Computed values

compound & method & Re-I distance (new bond, first product) [Å] & MBO(Re–I) for the new bond in the first product & Hirshfeld charge of Re in the first product [e] & H-Cl bond length in the second product (bond formed by the reaction) [Å] & Mayer bond order between the newly bonded H and Cl atoms in the second product \\
\hline
gas-phase reaction ReCl5 + HI → ReCl4I + HCl & ωB97X-D3(BJ) & 2.51 & 1.30 & 0.39 & 1.28 & 0.99 \\